Task: estimate the SCAN+rVV10 result for SnGe2SiTe4S4 (P2) (remark: doubtful: it includes the strain energy of another functional's geometry).
Answer: alloy formation enthalpy from the P-4 parent compounds SnGe$_{2}$SiTe$_{8}$ and SnGe$_{2}$SiS$_{8}$ 24.21 meV/atom

Q: What does SCAN+rVV10 give for SnGe$_{2}$SiTe$_{5}$S$_{3}$ (P1) (remark: doubtful: it includes the strain energy of another functional's geometry)?
A: The alloy formation enthalpy from the P-4 parent compounds SnGe$_{2}$SiTe$_{8}$ and SnGe$_{2}$SiS$_{8}$ is 12.14 meV/atom.